Q: What does PBEsol+DMFT give for the Sc-Zr-Ru-Ir compound ScZrRuIr (F-43m, No. 216)?
A: The largest local d moment surviving at long times in the paramagnet is 0.029 μB, the instantaneous d-shell moment (maximum over sites) is 1.452 μB and the quasiparticle mass renormalization is 1.060.

Task: estimate the PBEsol+DMFT result for the V-Au compound VAu (Cmmm, No. 65).
Answer: largest local d moment surviving at long times in the paramagnet 0.843 μB, instantaneous d-shell moment (maximum over sites) 2.142 μB and quasiparticle mass renormalization 1.720

Task: estimate the PBEsol+DMFT result for the Mo-Pt compound MoPt3 (P4/mmm, No. 123).
Answer: largest local d moment surviving at long times in the paramagnet 0.137 μB, instantaneous d-shell moment (maximum over sites) 1.769 μB and quasiparticle mass renormalization 1.049

Q: What does PBEsol+DMFT give for MnNi3S4 (manganese nickel sulfide) (P-43m, No. 215) (ε_biax = -1.5% in the (110) plane)?
A: The largest local d moment surviving at long times in the paramagnet is 0.158 μB, the instantaneous d-shell moment (maximum over sites) is 1.980 μB and the quasiparticle mass renormalization is 1.343.

Q: What does PBEsol+DMFT give for the Y-Ru-Au compound Y3Ru2Au (P4/mmm, No. 123) (uniaxial [100] strain of +1.5%)?
A: The largest local d moment surviving at long times in the paramagnet is 0.080 μB, the instantaneous d-shell moment (maximum over sites) is 1.452 μB and the quasiparticle mass renormalization is 1.080.

Q: What does PBEsol+DMFT give for YCo2P2 (Fmmm)?
A: The largest local d moment surviving at long times in the paramagnet is 0.364 μB, the instantaneous d-shell moment (maximum over sites) is 1.382 μB and the quasiparticle mass renormalization is 1.672.

Task: estimate the PBEsol+DMFT result for RuSeF (P3m1, No. 156) (lattice parameters set to RuSF values).
Answer: largest local d moment surviving at long times in the paramagnet 0.668 μB, instantaneous d-shell moment (maximum over sites) 1.632 μB and quasiparticle mass renormalization 1.748

Q: What does PBEsol+DMFT give for TiNiGe (titanium nickel germanide) (P-62m, No. 189)?
A: The largest local d moment surviving at long times in the paramagnet is 0.135 μB, the instantaneous d-shell moment (maximum over sites) is 1.630 μB and the quasiparticle mass renormalization is 1.264.

Task: estimate the PBEsol+DMFT result for Sc3VN4 (scandium vanadium nitride) (Cmmm, No. 65).
Answer: largest local d moment surviving at long times in the paramagnet 1.147 μB, instantaneous d-shell moment (maximum over sites) 1.952 μB and quasiparticle mass renormalization 2.404

Task: estimate the PBEsol+DMFT result for the Sc-Ti-In compound Sc3TiIn4 (I4/mmm, No. 139) (lattice parameters set to LuSc3In4 values).
Answer: largest local d moment surviving at long times in the paramagnet 1.191 μB and instantaneous d-shell moment (maximum over sites) 1.923 μB

Task: estimate the PBEsol+DMFT result for ScMn2Si2 (scandium manganese silicide) (I4/mmm, No. 139).
Answer: largest local d moment surviving at long times in the paramagnet 1.721 μB and instantaneous d-shell moment (maximum over sites) 2.469 μB

Task: estimate the PBEsol+DMFT result for ilmenite-type ZnTiO3 (R-3, No. 148).
Answer: largest local d moment surviving at long times in the paramagnet 0.039 μB and instantaneous d-shell moment (maximum over sites) 1.172 μB

Task: estimate the PBEsol+DMFT result for Cu2VTeS3 (Cm) (+1.5% biaxial strain in the (001) plane, other dimensions held).
Answer: largest local d moment surviving at long times in the paramagnet 0.057 μB, instantaneous d-shell moment (maximum over sites) 1.758 μB and quasiparticle mass renormalization 1.018

Q: What does PBEsol+DMFT give for CuNb2S5O (P1, No. 1) (uniaxial [010] strain of +1.5%)?
A: The largest local d moment surviving at long times in the paramagnet is 0.053 μB, the instantaneous d-shell moment (maximum over sites) is 1.620 μB and the quasiparticle mass renormalization is 1.025.

Q: What does PBEsol+DMFT give for stannite Cu2MnSnSe4 (I-42m) (+2% biaxial strain in the (001) plane, other dimensions held)?
A: The largest local d moment surviving at long times in the paramagnet is 4.527 μB and the instantaneous d-shell moment (maximum over sites) is 4.568 μB.

Q: What does PBEsol+DMFT give for TiRu2P2 (I4/mmm)?
A: The largest local d moment surviving at long times in the paramagnet is 0.298 μB, the instantaneous d-shell moment (maximum over sites) is 1.648 μB and the quasiparticle mass renormalization is 1.258.

Q: What does PBEsol+DMFT give for Sr2PdPtAs2 (strontium palladium platinum arsenide) (Pc, No. 7)?
A: The largest local d moment surviving at long times in the paramagnet is 0.014 μB, the instantaneous d-shell moment (maximum over sites) is 0.612 μB and the quasiparticle mass renormalization is 1.004.

Q: What does PBEsol+DMFT give for Nb2Ta3 (C2/m)?
A: The largest local d moment surviving at long times in the paramagnet is 0.128 μB, the instantaneous d-shell moment (maximum over sites) is 1.732 μB and the quasiparticle mass renormalization is 1.047.

Q: What does PBEsol+DMFT give for WRuAl (I4mm)?
A: The largest local d moment surviving at long times in the paramagnet is 0.035 μB, the instantaneous d-shell moment (maximum over sites) is 1.463 μB and the quasiparticle mass renormalization is 1.052.

Task: estimate the PBEsol+DMFT result for the Ta-Cr-Mn compound Ta2CrMn3 (R-3m, No. 166).
Answer: largest local d moment surviving at long times in the paramagnet 0.667 μB, instantaneous d-shell moment (maximum over sites) 2.077 μB and quasiparticle mass renormalization 1.511

Task: estimate the PBEsol+DMFT result for VRuIrGa (F-43m) (at 3 GPa).
Answer: largest local d moment surviving at long times in the paramagnet 0.826 μB, instantaneous d-shell moment (maximum over sites) 1.939 μB and quasiparticle mass renormalization 1.720

Task: estimate the PBEsol+DMFT result for CuS (copper sulfide) (P6_3mc, No. 186) (ε_biax = -1.2% in the (0001) plane).
Answer: largest local d moment surviving at long times in the paramagnet 0.033 μB, instantaneous d-shell moment (maximum over sites) 0.556 μB and quasiparticle mass renormalization 1.039

Task: estimate the PBEsol+DMFT result for ZrTi (P-3m1) (2 + 2 superlattice).
Answer: largest local d moment surviving at long times in the paramagnet 0.123 μB, instantaneous d-shell moment (maximum over sites) 1.661 μB and quasiparticle mass renormalization 1.102

Task: estimate the PBEsol+DMFT result for the Hf-Ta-Mn compound HfTaMn2 (P4/mmm, No. 123).
Answer: largest local d moment surviving at long times in the paramagnet 0.278 μB, instantaneous d-shell moment (maximum over sites) 1.842 μB and quasiparticle mass renormalization 1.343

Q: What does PBEsol+DMFT give for BaNi2As2 (barium nickel arsenide) (I4/mmm, No. 139) (lattice parameters set to BaRu2As2 values)?
A: The largest local d moment surviving at long times in the paramagnet is 0.079 μB, the instantaneous d-shell moment (maximum over sites) is 1.013 μB and the quasiparticle mass renormalization is 1.274.

Task: estimate the PBEsol+DMFT result for Ti3C2Ge (P6_3/mmc, No. 194).
Answer: largest local d moment surviving at long times in the paramagnet 0.071 μB, instantaneous d-shell moment (maximum over sites) 1.544 μB and quasiparticle mass renormalization 1.093

Task: estimate the PBEsol+DMFT result for Nb3MoO6 (R3).
Answer: largest local d moment surviving at long times in the paramagnet 0.314 μB, instantaneous d-shell moment (maximum over sites) 1.619 μB and quasiparticle mass renormalization 1.283

Q: What does PBEsol+DMFT give for NbPt2 (Immm) (+2% uniaxial strain along [010])?
A: The largest local d moment surviving at long times in the paramagnet is 0.070 μB, the instantaneous d-shell moment (maximum over sites) is 1.720 μB and the quasiparticle mass renormalization is 1.060.

Q: What does PBEsol+DMFT give for CrAsS4 (C2/m, No. 12)?
A: The largest local d moment surviving at long times in the paramagnet is 2.847 μB and the instantaneous d-shell moment (maximum over sites) is 3.137 μB.

Task: estimate the PBEsol+DMFT result for the Ta-Pd compound Ta5Pd2 (I4/mmm, No. 139).
Answer: largest local d moment surviving at long times in the paramagnet 0.000 μB, instantaneous d-shell moment (maximum over sites) 0.803 μB and quasiparticle mass renormalization 1.004

Task: estimate the PBEsol+DMFT result for BaNiO3 (barium nickel oxide) (P6_3mc, No. 186).
Answer: largest local d moment surviving at long times in the paramagnet 0.015 μB and instantaneous d-shell moment (maximum over sites) 1.181 μB

Q: What does PBEsol+DMFT give for Ti4WCu3 (P4/mmm)?
A: The largest local d moment surviving at long times in the paramagnet is 0.586 μB, the instantaneous d-shell moment (maximum over sites) is 1.740 μB and the quasiparticle mass renormalization is 1.412.